At the r2SCAN+rVV10 level, C7H7NO6Zn (C2/c, no. 15) shows a 44 component of the elastic stiffness tensor in Voigt notation of 10.6 GPa, a 55 component of the elastic stiffness tensor in Voigt notation of 6.5 GPa, a 66 component of the elastic stiffness tensor in Voigt notation of 32.8 GPa, a 15 component of the elastic stiffness tensor in Voigt notation of -2.0 GPa, a 25 component of the elastic stiffness tensor in Voigt notation of 0.1 GPa and a 35 component of the elastic stiffness tensor in Voigt notation of 1.0 GPa. According to r2SCAN meta-GGA, Ti5Co4Au (P4/mmm, no. 123) has a 11 component of the elastic stiffness tensor in Voigt notation of 248 GPa, a 12 component of the elastic stiffness tensor in Voigt notation of 90.7 GPa, a 13 component of the elastic stiffness tensor in Voigt notation of 126 GPa, a 33 component of the elastic stiffness tensor in Voigt notation of 235 GPa, a 44 component of the elastic stiffness tensor in Voigt notation of 80.9 GPa and a 66 component of the elastic stiffness tensor in Voigt notation of 75.9 GPa. At the r2SCAN meta-GGA level, Cu2ZrSn2S5 (C2/m, no. 12) shows a 46 component of the elastic stiffness tensor in Voigt notation of 12.8 GPa. At the r2SCAN+rVV10 level, TlYS2 (R-3m, no. 166) shows a 11 component of the elastic stiffness tensor in Voigt notation of 96.4 GPa, a 12 component of the elastic stiffness tensor in Voigt notation of 27.4 GPa, a 13 component of the elastic stiffness tensor in Voigt notation of 33.6 GPa, a 33 component of the elastic stiffness tensor in Voigt notation of 91.2 GPa, a 44 component of the elastic stiffness tensor in Voigt notation of 30.5 GPa and a 14 component of the elastic stiffness tensor in Voigt notation of 11.5 GPa. According to r2SCAN+rVV10, PS2F (Pnna, no. 52) has a 11 component of the elastic stiffness tensor in Voigt notation of 146 GPa, a 12 component of the elastic stiffness tensor in Voigt notation of 0.5 GPa, a 13 component of the elastic stiffness tensor in Voigt notation of 7.0 GPa, a 22 component of the elastic stiffness tensor in Voigt notation of 23.1 GPa, a 23 component of the elastic stiffness tensor in Voigt notation of 4.4 GPa and a 33 component of the elastic stiffness tensor in Voigt notation of 19.1 GPa. According to r2SCAN+U, Na2CuCrF7 (Pnma) has a 11 component of the elastic stiffness tensor in Voigt notation of 83.9 GPa, a 12 component of the elastic stiffness tensor in Voigt notation of 33.3 GPa, a 13 component of the elastic stiffness tensor in Voigt notation of 39.6 GPa, a 22 component of the elastic stiffness tensor in Voigt notation of 98.7 GPa, a 23 component of the elastic stiffness tensor in Voigt notation of 22.3 GPa and a 33 component of the elastic stiffness tensor in Voigt notation of 91.2 GPa. According to r2SCAN meta-GGA, Y4Pt3Cu (Pm, no. 6) has a 46 component of the elastic stiffness tensor in Voigt notation of -1.2 GPa. According to r2SCAN+rVV10, Sr6IrBi2 (P-62m, no. 189) has a 11 component of the elastic stiffness tensor in Voigt notation of 59.8 GPa, a 12 component of the elastic stiffness tensor in Voigt notation of 20.8 GPa, a 13 component of the elastic stiffness tensor in Voigt notation of 21.7 GPa, a 33 component of the elastic stiffness tensor in Voigt notation of 51.3 GPa and a 44 component of the elastic stiffness tensor in Voigt notation of 20.6 GPa. According to r2SCAN meta-GGA, Nb4AlSnC2 (P-6m2) has a 11 component of the elastic stiffness tensor in Voigt notation of 293 GPa, a 12 component of the elastic stiffness tensor in Voigt notation of 91.9 GPa, a 13 component of the elastic stiffness tensor in Voigt notation of 131 GPa, a 33 component of the elastic stiffness tensor in Voigt notation of 276 GPa and a 44 component of the elastic stiffness tensor in Voigt notation of 123 GPa. According to r2SCAN+rVV10, C9H11BO4 (P-1, no. 2) has a 24 component of the elastic stiffness tensor in Voigt notation of -10.9 GPa, a 25 component of the elastic stiffness tensor in Voigt notation of 5.8 GPa, a 26 component of the elastic stiffness tensor in Voigt notation of -2.1 GPa, a 34 component of the elastic stiffness tensor in Voigt notation of -6.9 GPa, a 35 component of the elastic stiffness tensor in Voigt notation of 3.2 GPa and a 36 component of the elastic stiffness tensor in Voigt notation of -4.2 GPa. At the r2SCAN meta-GGA level, MgIn2(BO3)2 (P-1) shows a 45 component of the elastic stiffness tensor in Voigt notation of -7.1 GPa, a 46 component of the elastic stiffness tensor in Voigt notation of -11.0 GPa and a 56 component of the elastic stiffness tensor in Voigt notation of 6.3 GPa. According to r2SCAN meta-GGA, Y2RuZn2 (Immm, no. 71) (remark: elastically unstable) has a 44 component of the elastic stiffness tensor in Voigt notation of -9.8 GPa, a 55 component of the elastic stiffness tensor in Voigt notation of 25.2 GPa and a 66 component of the elastic stiffness tensor in Voigt notation of 56.1 GPa.